First-principles data

a-Ni71Nb29 by r²SCAN (remark: a learned potential made the glass; some cells are partly ordered) → harmonic specific heat at 100 K 0.213 kJ/(kg K), harmonic specific heat at 150 K 0.279 kJ/(kg K), harmonic specific heat at 200 K 0.311 kJ/(kg K), harmonic specific heat at 250 K 0.328 kJ/(kg K), harmonic specific heat at 300 K 0.338 kJ/(kg K), harmonic specific heat at 400 K 0.349 kJ/(kg K)